Computed values

DFT (r2SCAN) gives Sr on the Hf site paired with H in an interstitial position in baddeleyite-type HfO2 (net spin 1 μB at charge 0 and 0 μB at charge -1) (remark: one charge is never the lowest (negative U); the host also self-traps holes; from an extrapolated curve; such barriers missed their lab check, and real ones can be far lower) a classical barrier for hole capture at charge state -1 (configuration-coordinate diagram) of 0.12 eV and a Marcus barrier for hole capture in charge state -1 of 0.16 eV.